Computed values

formula, symmetry, functional, remark, E_form [eV atom⁻¹]
Pt2CoNiCu2Al4, Cm, PET-OMat-S (machine-learned potential), -, -0.48
cubic InMg7, No. 225, PET-OMAD-S (machine-learned potential), -, -0.04
orthorhombic ZnCdMg2Se4, No. 38, DFT (PBEsol), -, -0.90
orthorhombic Pt2Rh3Ca2B4, No. 69, hybrid DFT (HSE06), -, -0.70
monoclinic Sn2Ge2SeS2Te, No. 6, DFT (LDA), doubtful: it includes the strain energy of another functional's geometry, -0.28
trigonal V3WN4, No. 156, DFT (PBEsol), -, -0.78
rhombohedral Sr2BaH3O3Br3, No. 146, r²SCAN+D4, -, -2.28
orthorhombic Hg4S3Te, No. 38, r²SCAN+D3(BJ)-ATM, -, -0.21
tetragonal GaCuPd4P, No. 123, DFT (r2SCAN), -, -0.49
orthorhombic Cd2Zr, No. 70, MACE-MPA-0 (machine-learned potential), -, 0.09
Cd5SSe4, R3m, hybrid DFT (HSE06), -, -0.77
trigonal Ta2CaSr2BaO9, No. 164, DFT (r2SCAN), -, -3.30
rhombohedral Cd5S3Se2, No. 166, DFT (r2SCAN), -, -0.70
triclinic AlGaZnSeS2Te, No. 1, vdW-DF3-opt2, -, -0.75
monoclinic Ag2PbSiSTe3, No. 8, r²SCAN+rVV10, -, -0.24
InSiS3, C2/m, rVV10, -, -0.65
trigonal Al2Nb5TiC4, No. 156, hybrid DFT (HSE06), doubtful: it includes the strain energy of another functional's geometry, -0.75
Hf2Ge, I4/mcm, PET-MAD-S 1.6 (machine-learned potential), -, -0.72
cubic Cd2Ir, No. 225, DFT (r2SCAN), -, 0.25
rhombohedral Al2In3SbAs4, No. 160, LAK, doubtful: it includes the strain energy of another functional's geometry, -0.40
SrMgTiPt2, I-4m2, PET-OMat-S (machine-learned potential), -, -0.76
tetragonal CdZrMg, No. 129, DFT (PBEsol), -, -0.12
monoclinic SnCdAg2Se2S2, No. 6, DFT (LDA), -, -0.28
cubic WRbCs2Br6, No. 225, PET-MAD-S 1.6 (machine-learned potential), -, -1.39